| compound | space group | functional | result |
|---|---|---|---|
| As2 Se2 Te1 | Cm | r2SCAN+rVV10 | formation energy -0.04 eV per atom |
| Ca1 F6 Th1 | Pmma | DFT-PBEsol | formation energy -4.05 eV per atom |
| Cu1 Li2 S2 | P-4m2 | DFT-r2SCAN | formation energy -0.93 eV per atom |
| Cu1 S6 Ti3 | P-3m1 | DFT-r2SCAN | formation energy -1.33 eV per atom |
| La1 Pt2 Sn2 | P4/nmm | DFT-r2SCAN | net magnetic moment 0.00 μB per atom |
| Cr3 Cs2 Se4 | Fmm2 | DFT-PBE | density 4.42 g/cm³; energy above competing phases 66 meV/atom; cohesive energy 3.38 eV/atom |
| Be3 Cl2 H4 | P1 | DFT-HSE06 | net magnetic moment 0.00 μB per atom |
| H1 K1 O5 Si2 | P212121 | G0W0 with the Bethe-Salpeter equation (from r2SCAN) | theoretical optical gap by G0W0 and the Bethe-Salpeter equation 7.73 eV; energy of the lowest direct exciton by G0W0 and the Bethe-Salpeter equation 7.74 eV; theoretical binding energy of the exciton that the optical gap counts 1.07 eV |